First-principles data

With RPBE//rev-vdW-DF2, we obtain for the reaction AlCpI2* → AlCpI* + I* on Al-terminated γ-TiAl(110) (remark: the barrier may be too low, as DFT didn't follow the whole path) an activation barrier from the adsorbed reactant of 0.38 eV and an energy of the transition state relative to the gas-phase reactant of -0.19 eV.
With HSE06 on r2SCAN geometries, we obtain for an O atom (bonded to 2 In and 2 Zn; 3.36 Å from the defect) at an O vacancy holding one H (charge -1; as H on metal; the missing O was bonded to 2 In and 2 Zn; nearest metals In at 1.7 Å, Zn at 1.8 Å, In at 2.1 Å, Zn at 2.3 Å and Ga at 3.4 Å) in low-density amorphous InGaZnO4 (5.24 g/cm³) (remark: such values missed their lab check; a learned potential made the glass; it may ionize in a larger cell; metals trap two of the electrons, and in HSE06 such forms are almost never as stable as charge +1) a quadrupole coupling C_Q of ¹⁷O of 2.17 MHz.
With r2SCAN+rVV10, we obtain for t-Hf0.5Zr0.5O2:Sb (P42/nmc) with 18.8% Sb on the cation sublattice and 4.69% charge-compensating V_O on the O sublattice (unstressed, disorder represented by a single Hf13Zr13Sb6O61 quasirandom cell) (remark: not checked against measurements; the tetragonal cell is distorted, and is tetragonal only on average; the cell is held, and may deform if free) a mean optical permittivity of 5.22.
Calculations on W-substituted SnO2 (P42/mnm, 3.12% of the Sn sublattice, dopant concentration 8.6×10²⁰ cm⁻³) (periodic neutral impurities, r2SCAN lattice of the undoped host, spin-orbit coupling neglected) with LAK on r2SCAN geometries (remark: not checked against measurements) yield a share of the conduction band edge on W of 1.1 % and a spin splitting of the conduction band edge (minority minus majority) of -0.005 eV.
Calculations on an ordered monolayer of the phosphonic acid C10H6F17O3P (R-PO(OH)2 → RPO3H* + H*, R = 1H,1H,2H,2H-perfluorodecyl, H* on a surface anion) on bare Cu2O(111) (2.15 molecules per nm², 2 per cell) with optB88-vdW on rev-vdW-DF2 geometries (remark: this kind of calculation missed its lab check; such changes were mostly too negative; a non-stoichiometric surface may be more stable; a proton has passed between the heads, so the equation gives their average form; includes a rearrangement of the surface) yield a change in work function on coating (the step in the vacuum level, with no band bending) of 0.21 eV.
With ωB97M-V//r2SCAN+rVV10, we obtain for ClF3 adsorbed on F-terminated Si(100)-(2×1) with one F per dimer atom (coverage 0.85 per nm², reacted: split into Cl (on Si) and 3 × F (on Si), 3 Cl-F bonds opened) (remark: not checked against measurements; other products may be lower) a reactive adsorption energy from the gas (negative if exothermic) of -12.28 eV.
With BEEF-vdW on rescaled rev-vdW-DF2 geometries, we obtain for substitutional Mg at the Ti site 4.0 Å below the Al-terminated Al3Ti(110) surface (remark: the same calculation in rev-vdW-DF2 missed its lab check on pure metals) a substitution energy (Mg taken from solid Mg, Ti returned to solid Ti) of 1.55 eV.
With transition-state theory on optB88-vdW//r2SCAN+rVV10, we obtain for the reaction O-H* + Ru(acac)2(CO)2 → O-Ru(acac)(CO)2* + Hacac (Ru(acac)2(CO)2 = bis(acetylacetonato)dicarbonylruthenium) at a full inhibitor layer of (dimethylamino)trimethylsilane (bound by SiMe3(NMe2) + H* → SiC3H9* + C2H7N; 2.8 per nm²) on amorphous SiO2 with 4.1 OH/nm² (supercell area 1.45 nm², p_gas = 10 Pa) (remark: not checked against measurements; from a constrained structure, not a true saddle; one patch of a glass that a learned potential made; the final products' energy is unknown; the slab has a lower form; with estimated vibrations) a log10 of the net rate per site in s⁻¹, ignoring competing reactions (150 °C) of -39.3, a log10 of the net rate per site in s⁻¹, ignoring competing reactions (250 °C) of -32.6 and a log10 of the net rate per site in s⁻¹, ignoring competing reactions (350 °C) of -28.0.
Calculations on the elementary step *RhCl(CO)2 + *AlH2 → *Rh(CO)2 + *AlH2Cl on the Rh(111) surface with rev-vdW-DF2 (remark: this method missed its lab check; a bond is so stretched that an adsorbate may be little more than its pieces; the barrier may be far too high, as the path may not begin at the reactant's lowest pose; only an estimate, as no saddle converged; further bonds break past the saddle) yield an activation barrier from the separately adsorbed reactants of 0.53 eV.
With PBEsol, we obtain for the band of the scissor of NH2 bonded to Si (one mode per cell) at the reacting site after the step N-H* + SiMe3Cl → N-SiMe3* + HCl on β-Si3N4(0001) with 6.0 NH2 and 6.0 NH per nm² (1.5 nm² cell) (remark: such values missed their lab check in r2SCAN+rVV10; the product may have lower forms) a harmonic wavenumber of 1440 cm-1.
With B2GP-PLYP-D3(BJ)//ωB97X-D3(BJ), we obtain for gaseous TeOF3 (name: trifluorooxotellurium) (remark: not checked against measurements) a vertical ionization energy of 12.59 eV, a vertical electron affinity of 3.76 eV and an anion vertical detachment energy of 5.68 eV.
Calculations on B2 GaRh (geometry optimized at the r²SCAN level) with r2SCAN yield a ballistic conductance per area (across the (001) plane) of 0.570 ×10¹⁵ S/m², a ballistic conductance per area (across the (110) plane) of 0.496 ×10¹⁵ S/m² and a ballistic conductance per area (across the (111) plane) of 0.512 ×10¹⁵ S/m².
Calculations on the reaction O2* → 2 O* on Si-terminated Mo3Si(110) with RPBE//rev-vdW-DF2 (remark: not checked against measurements) yield a reaction energy (each species adsorbed separately) of -3.40 eV.
With PBE0-D3(BJ) on r2SCAN+rVV10 geometries, we obtain for the reaction Si-O + H2 → Si-H + H-O of one molecule with one Si-O bond in H-free a-SiO_xC_y with 9 at.% C (cell composition Si42C10O64) (for one representative 1.61 Å Si–O bond, attacked Si coordinated by 4 O, leaving O by 2 Si, Si–O–Si angle 129°) (remark: the glass is a bond-switching model; the attacked bond doesn't fully break) a computed gap of the cell at Γ (at the transition state) of 6.85 eV and a computed gap of the cell at Γ (in the product) of 6.82 eV.
With rev-vdW-DF2//r2SCAN+rVV10, we obtain for HfCl4 adsorbed on a full inhibitor layer of butanal (bound by butanal → C4H7O* + ½ H2; 6.1 per nm²), less one molecule per cell, on bare Co(0001) (1.47 nm² cell) (remark: not checked against measurements; the reference layer relaxed to a lower form) a molecular adsorption energy (negative if bound) of -0.16 eV.
Calculations on NH2(a) → NH(a) + H(a) on the Pt(111) facet with r2SCAN+rVV10//rev-vdW-DF2 (remark: the same calculation in rev-vdW-DF2 missed its lab check) yield an activation barrier from the adsorbed reactant of 1.11 eV.